First-principles data

* Ba6NiPt2 [C2/m]: r²SCAN+rVV10 calculated Eg (monolayer) 0.00 eV
* SSeTa [P3m1]: r²SCAN+rVV10 calculated Eg (monolayer) 0.00 eV
* PdSeO3 [P21/m]: HSE06 hybrid DFT calculated Eg (monolayer) 2.96 eV
* Br3Re [R-3m]: r²SCAN+rVV10 calculated Eg (monolayer) 1.39 eV, calculated lowest single-layer direct bandgap 1.40 eV, calculated monolayer bandgap with SOC 1.31 eV
* Ce2Te5 [Cmcm]: r²SCAN+rVV10 calculated Eg (monolayer) 0.00 eV
* MnPt3Se8 [R-3m]: HSE06 hybrid DFT calculated Eg (monolayer) 1.01 eV
* BO3Sb [P-1]: HSE06 hybrid DFT calculated Eg (monolayer) 4.85 eV
* BiInSe5Sn2 [Cmc21]: HSE06 hybrid DFT calculated Eg (monolayer) 1.80 eV
* Y2GeCl2 [R-3m]: HSE06 hybrid DFT calculated Eg (monolayer) 0.55 eV
* GaSe2 [P-1]: HSE06 hybrid DFT calculated Eg (monolayer) 1.72 eV
* CaIF [P4/nmm]: HSE06 hybrid DFT calculated Eg (monolayer) 5.33 eV
* BiClGa [P-1]: HSE06 hybrid DFT calculated Eg (monolayer) 1.57 eV